* AlB6N7 in R3, no. 146, carbon-on-nitrogen substitution (site 2 of 3), site fraction 1/28: r2SCAN meta-GGA (remark: doubtful: it includes the strain energy of another functional's geometry) substitution energy 4.3 eV
* Cd3Se4Zn (010) surface in Cm, no. 8, 8.4 Å thick film: PET-OMAD-S+D3(BJ) (machine-learned potential) surface energy 0.5 J/m2
* As2Cs4PSb3 in Cm, no. 8: PET-OMat-S (machine-learned potential) formation energy -0.4 eV/atom
* GeSi5W3 (010) surface in Fmm2, no. 42, 13.8 Å thick film: DFT (PBE) surface energy 2.3 J/m2